DFT results

Calculations on intermetallic Ti2WMn3 in P4/mmm, no. 123 with SevenNet-l3i5 (machine-learned potential) yield a single-crystal elastic constant C44 of 71.98 GPa and a VRH Poisson's ratio of 0.388.